Task: estimate the GGA-PBEsol result for Ag substituting for Ir (12-fold site) in Y2HfIr3 in P4/mmm (1 in 27) (remark: doubtful).
Answer: density of states within about 0.4 eV of the Fermi level 0.487 states/eV per atom

Task: estimate the SOGGA result for scandium zirconium bismuth arsenide (Sc2Zr2BiAs) in I4mm, tetragonal.
Answer: density of states within about 0.4 eV of the Fermi level 0.866 states/eV per atom

Task: estimate the r²SCAN result for a neutral Ge vacancy (site 1 of 2) in BaLaRu2Ge2 in P4mm (24-atom cell) (remark: doubtful: the average over energy may be far from the value at the Fermi level itself, and can even change the other way).
Answer: density of states within about 0.4 eV of the Fermi level 0.604 states/eV per atom

Task: estimate the HISS result for substitutional Re on the Y site in hexagonal YSi2 (doped with 25% rhenium).
Answer: density of states within about 0.4 eV of the Fermi level 0.272 states/eV per atom

Q: What does r²SCAN give for GdPd2O4 in I41/a?
A: The density of states within about 0.4 eV of the Fermi level is 0.482 states/eV per atom, the spin polarisation near the Fermi level is 3.63 % and the largest spin moment on one atom is 6.931 μB.

Task: estimate the LAK result for the La-Ag-Cu compound La2Ag3Cu in Pmm2, orthorhombic.
Answer: density of states within about 0.4 eV of the Fermi level 0.713 states/eV per atom

Q: What does TM give for Pd8HgLiSr4Sb6 in I-42m, tetragonal?
A: The density of states within about 0.4 eV of the Fermi level is 0.443 states/eV per atom.

Task: estimate the r²SCAN result for a neutral missing Ta atom in strontium tantalum oxide (SrTa3O6) in R3m, rhombohedral (50-atom host supercell).
Answer: density of states within about 0.4 eV of the Fermi level 0.330 states/eV per atom